Calculated properties

| crystal | case | method | remark | reaction energy (electronic) [eV] | ΔG$_{rxn}$ (200 °C, each gas at 1 bar) [eV] | ΔG$_{rxn}$ (300 °C, each gas at 1 bar) [eV] | ΔG$_{rxn}$ (400 °C, each gas at 1 bar) [eV] |
|---|---|---|---|---|---|---|---|
| reaction NiCp(NO)(g) + 5 H2O2(g) → Ni(s) + 5 CO2(g) + 15/2 H2(g) + NO(g) | - | r²SCAN+rVV10//rev-vdW-DF2 | this method missed its lab check, putting depositions too far uphill | -12.46 | -18.12 | -19.00 | -19.89 |
| reaction Cu(acac)2(g) + 2/3 NH3(g) → Cu(s) + 2 CH3CCH(g) + 2 CH2CO(g) + 1/3 N2(g) + 2 H2O(g) | acac: acetylacetonate | RPBE//rev-vdW-DF2 | this method missed its lab check, putting depositions too far uphill | 4.96 | 0.77 | -0.01 | -0.77 |
| overall deposition reaction W(CH$_{3}$)$_{6}$(g) + 3/4 (CH$_{3}$)$_{3}$CNH$_{2}$(g) → W(s) + 3 CH$_{3}$CH$_{2}$CH$_{3}$(g) + 3/4 NH$_{3}$(g) | - | rev-vdW-DF2 | this method missed its lab check, putting depositions too far uphill | -5.19 | -6.30 | -6.56 | -6.81 |
| the reaction 3 Al(CH3CH(CH2)CH3)3(g) + 2 Ni(PF3)4(g) → Ni2Al3(s) + 9/2 CH3CH(CH3)CH3(g) + 9/2 CH3C(CH2)CH3(g) + 8 PF3(g) | - | r²SCAN+rVV10//rev-vdW-DF2 | this method missed its lab check, putting depositions too far uphill | 2.18 | -7.39 | -9.22 | -11.02 |